* wurtzite GaN (0001) film sandwiched between short-circuited SrO-terminated SrVO₃(001) electrodes, 8 cation planes thick, cubic perovskite SrVO3 strained to fit the film, abrupt single-domain model, at the interface that the polarization points away from: r2SCAN+rVV10 (remark: not checked against measurements; an electrode reconstructed) 2D density of N(film)···Sr(electrode) close contacts 16.0 per nm², length of the shortest contact between nitrogen in the film and strontium in the electrode 2.54 Å, average N(film)–Sr(electrode) contact distance 2.67 Å, 2D density of Ga(film)···Sr(electrode) close contacts 18.3 per nm², length of the shortest contact between gallium in the film and strontium in the electrode 2.95 Å, average Ga(film)–Sr(electrode) contact distance 3.32 Å